formula & system & theory & Bader partial charge of potassium [e] & Hirshfeld magnetic moment of K [μ_B] & total spin magnetic moment [μ_B] & nearest-neighbor K–C distance [Å] \\
\hline
single K adatom on suspended graphene containing a triple vacancy & where the atom settles on the sheet & r2SCAN+rVV10 & 0.89 & 0.04 & 1 & 2.83 \\